DFT results

Formula; Method; Remark; Result
PbI2/In2Se3-tet bilayer; r²SCAN+rVV10 with HSE06 band edges; this method failed a lab check: barrier for holes; VBO (bottom layer − the top layer) 1.31 eV
Nb on InAs(001); r²SCAN with HSE06 band edges; "this method failed a lab check: a barrier's change between two contacts on one III–V crystal; this method failed a lab check: a barrier's change between two nitrides or other such compounds on Si or Ge"; "barrier height ΦBn -0.390 eV; barrier height ΦBp 0.639 eV"